PBEsol (partly with r2SCAN force constants) + T-matrix gives an Au interstitial defect (Auᵢ) in GaAs (charge +1) (remark: not checked against measurements; the defect's scattering is probably a little low; a charged defect's resonance can depend on the cell's size; rough, as an atom is too loosely held to be harmonic) a first (lowest) phonon-scattering resonance frequency, from phase shifts, whether sharp or broad of 0.86 THz.
HSE06 (partly with r2SCAN force constants) + T-matrix predicts that Mn on C's site in C [Fd-3m] (charge -1) (remark: not checked against measurements; from a small supercell, whose images affect the defect strongly) has a first (lowest) phonon-scattering resonance frequency, from phase shifts, whether sharp or broad of 8.9 THz.